{"formula": "4H-SiC", "sg": "P63mc", "case": "O on C's site next to Sc on Si's site, 4H polytype, charge 0, spin 1/2, on the hexagonal site of C and the quasi-cubic site of Si, about C1 symmetry, nucleus: Si with 4 C at 1.87 to 1.89 Å, 2.93 Å from the atom with the most spin", "xc": "HSE", "spin density integrated over the atom's Voronoi cell [electrons]": 0.028, "s-orbital spin population in the atom's PAW sphere [electrons]": 0.004, "site-projected net spin of p character (PAW sphere) [electrons]": 0.006, "d-orbital spin population in the atom's PAW sphere [electrons]": 0.006}